DFT results

| Formula | Case | Functional | Mean Si–C distance (defect Si to 4 C neighbours) [Å] |
|---|---|---|---|
| 3C-silicon carbide | point defect Si$_{\mathrm{i}}$, 3C, q = +3, T$_d$ | PBEsol at r2SCAN's lattice | 1.833 |